| Formula | Space group | System | Functional | Remark | Result |
|---|---|---|---|---|---|
| InGaAsSb | P3m1 | S substituting for As, 1 in 9 | LDA | - | cell length a 4.277 angstrom; length of lattice vector c 7.037 angstrom; average of the 4 shortest interatomic distances from the doping site 2.588 angstrom; volumetric strain based on volume per atom 0.413 % |
| A15 niobium-germanium | Pm$\bar{3}$n, no. 223 | H$_{i}$ (q = 0), Ge-rich limit, 32-atom supercell | WC | doubtful: it includes the strain energy of another functional's geometry | E$_{form}$ -0.55 eV |
| Pt$_3$Ni$_5$Ge$_2$Si$_2$ | P3m1, no. 156 | Zn$_{Pt}$ (next to 3 Ge, 3 Ni, 3 Pt and 1 Si), 11.1% Zn substitution | PBE | - | electronic density of states near the Fermi level (within about 0.4 eV) 0.378 states/eV per atom |
| ordered GaP$_{0.5}$As$_{0.5}$ | P3m1, no. 156 | Se$_{P}$, 1 out of 9 | PET-OMat-S (machine-learned potential) | - | energy of substitution 0.02 eV |
| WSeS | C2/m | sheet, 2 layers | PBE+D3(BJ) | - | cleavage energy 0.57 J/m^2 |
| BiSbSeTe$_2$ | P2/m, no. 10 | ultrathin sheet, layer count 1 | r2SCAN+D3(BJ) | - | CBM depth below vacuum 4.36 eV |
| VMoN2 | P63/mmc | Ni substituting for V, 1 in 8 | r2SCAN+rVV10 | - | electronic density of states near the Fermi level (within about 0.4 eV) 0.424 states/eV per atom |
| InAlO$_3$ | C2/m, no. 12 | (100) face, film thickness 18.9 Å | PBE0@PBE | - | calculated minimum direct energy gap 4.889 eV |
| GeSSe | P3m1 | - | PBEsol+D3(BJ) | doubtful: it includes the strain energy of another functional's geometry | enthalpy of formation -0.27 eV/atom |
| ordered Mo$_{0.25}$W$_{0.75}$Se$_{0.5}$Te$_{1.5}$ | - | ultrathin sheet | HSE06 | doubtful: it includes the strain energy of another functional's geometry | enthalpy of mixing from the two-dimensional end members W$_2$SeTe$_3$ and Mo$_2$SeTe$_3$ of the same structure type 0.995 meV per atom |
| BTO | Pm, no. 6 | V$_{Ti}$ (q = 0), relative to the pure elements, supercell of 30 atoms | PBEsol | - | E$_{form}$ 14.64 eV |
| BaEuTi$_2$O$_6$ | P4/mmm, no. 123 | - | r2SCAN | doubtful: it includes the strain energy of another functional's geometry | enthalpy of formation -3.44 eV/atom |
| ordered MoAs$_{1.5}$P$_{0.5}$ | Cm, no. 8 | - | PBEsol | - | P–neighbour distance averaged over the 6 closest atoms 2.528 angstrom; As–neighbour distance averaged over the 6 closest atoms 2.652 angstrom |
| cuprite copper(I) oxide | - | V$_{O}$ (q = 0), O-rich limit, 24-atom supercell | SevenNet-l3i5 (machine-learned potential) | - | E$_{form}$ 2.09 eV |
| Ga$_3$P$_2$N | Cmc2$_1$, no. 36 | - | MACE-MPA-0 (machine-learned potential) | - | arithmetic mean of the Voigt and Reuss shear moduli 39.26 GPa; Hill Young's modulus E$_H$ 98.44 GPa; energy relative to the composition-weighted average of GaN and GaP in their P63mc forms 139.4 meV per atom; Poisson's ratio (Voigt–Reuss–Hill average) 0.254; Vickers hardness (empirical model) 5.928 GPa; polycrystalline longitudinal sound velocity 5.108 km s⁻¹ |
| lautite (CuAsS) | - | (001) face, film thickness 8.2 Å | PBE | - | WF 4.89 eV |